First-principles data

According to DFT (r2SCAN), BaFeO3 in R3m (element: Fe) has a ⁵⁷Fe IS range over all sites of 0.78 mm/s and a ⁵⁷Fe Mössbauer quadrupole splitting ΔE_Q of 0.36 mm/s.